Simulation summary

amorphous HfO2 with 6.7 OH per nm², reaction [C5HF6O2]* + HfCp(NMe2)3 → NMe2* + [C5HF6O2]Hf(C5H5)(NMe2)2* (HfCp(NMe2)3 = (cyclopentadienyl)tris(dimethylamido)hafnium) at a full inhibitor layer of hexafluoroacetylacetone (enol) (bound by Hhfac + OH* → C5HO2F6* + H2O; 2.5 per nm²), less one molecule per cell,, 1.19 nm² cell by r2SCAN+rVV10 (remark: not checked against measurements; from a constrained structure, not a true saddle; one patch of a glass that a learned potential made; the reference layer relaxed to a lower form) → ΔETS (vs. separated reactants) 0.94 eV, activation barrier from the adsorbed state 1.96 eV
OH-terminated amorphous SiO2 (4.1 OH nm⁻²), reaction [C4H12NSi]* + Mo(PhEt)2 → [C4H12NSi]Mo(PhEt)* + PhEt (Mo(PhEt)2 = bis(ethylbenzene)molybdenum) at a full inhibitor layer of bis(dimethylamino)dimethylsilane (bound by SiMe2(NMe2)2 + H* → SiC4H12N* + C2H7N; 2.1 per nm²), less one molecule per cell,, cell footprint 1.45 nm² by optB88-vdW//r2SCAN+rVV10 (remark: not checked against measurements; a lower path may exist; from a constrained structure, not a true saddle; one patch of a glass that a learned potential made; the reference layer relaxed to a lower form; the slab has a lower form) → ΔETS (vs. separated reactants) 1.20 eV, activation barrier from the adsorbed state 2.46 eV